Si2Ge3C in Imm2; SevenNet-l3i5 (machine-learned potential) (remark: doubtful: it relaxed to a cell whose proportions differ from the given one's by over 8%); energy of formation: 0.33 eV/atom
Ba2Bi2O5 in P4/mmm, #123; DFT (r2SCAN); energy of formation: -2.00 eV/atom
CdHg6S7 in R3m, #160; DFT (r2SCAN); energy of formation: -0.31 eV/atom
TaIrCu in Cmcm, #63; PET-OMAD-S (machine-learned potential); energy of formation: -0.39 eV/atom
Mn6Al2GaSi3 in Immm, #71; optB88-vdW (remark: doubtful: it includes the strain energy of another functional's geometry); energy of formation: -0.18 eV/atom
HfTa3Nb2C3 in P3m1, #156; PET-OMat-S (machine-learned potential); energy of formation: -0.59 eV/atom
AgHTe in P21/m, #11; hybrid DFT (HSE06) (remark: doubtful: it relaxed to a cell whose proportions differ from the given one's by over 8%); energy of formation: 0.02 eV/atom
Ca6Ni3Pd2Rh in Immm, #71; BLYP (remark: doubtful: it includes the strain energy of another functional's geometry); energy of formation: -0.45 eV/atom
TiNb3Co4Ni2Al2 in Cm, #8; DFT-PBEsol; energy of formation: -0.30 eV/atom
Mg2LiGaS4 in I-42m, #121; PET-MAD-S 1.6 (machine-learned potential); energy of formation: -1.44 eV/atom
CAS2 in P-3, #147; SevenNet-l3i5 (machine-learned potential); energy of formation: -3.00 eV/atom; vs measured: CaAl2Si2O8 (P-1): formation enthalpy = -4227.9 kJ/mol (298 K)
Sn4MgSe2Te3 in R3m, #160; MACE-MPA-0 (machine-learned potential); energy of formation: -0.47 eV/atom
Mg2Sn2GeO8 in C2, #5; DFT-PBEsol; energy of formation: -2.01 eV/atom
K2ZnO2 in I4/mmm, #139; SevenNet-0 (machine-learned potential); energy of formation: -1.33 eV/atom
La2AsO2 in I4/mmm, #139; DFT-PBEsol; energy of formation: -2.69 eV/atom
CsRbMgSe2 in I-4m2; DFT-PBEsol; energy of formation: -0.82 eV/atom